Computed values

* Ba2Cu2HfSe5 (space group C2/m, no. 12), neutral Va(Se) defect: r²SCANh vacancy-induced change in total magnetic moment 0.00 μB
* ScAl3N4 (space group Cm, no. 8), neutral Va(N) defect: r²SCAN vacancy-induced change in total magnetic moment 1 μB